junction between β-Ga1.25Al0.75O3 and β-AlGa0.5In0.5O3 (substrate: β-Ga2O3(001)) | a dielectric-dependent hybrid + spin-orbit coupling (remark: this method failed a lab check: barrier for holes) | valence band step from the second layer to the first layer: -0.116 eV
cubic YMg(110)/tetragonal Ga2AsP(100) [zincblende (110)] contact | r2SCAN+rVV10 with HSE06 band edges (remark: this method failed a lab check: a barrier's change between two metals on one substrate) | barrier height Φ_Bn: 0.705 eV | barrier height Φ_Bp: 1.05 eV